Computed values

With r²SCAN+rVV10, we obtain for trigonal RbY₂AsS₂ in P3̄m1 (remark: the crystal is unstable) an energy to give off solid S of 3.61 eV per S atom. With r²SCAN+U, we obtain for hexagonal RaV₂F₆ in P6₃/mmc a volume of 16 Å³/atom.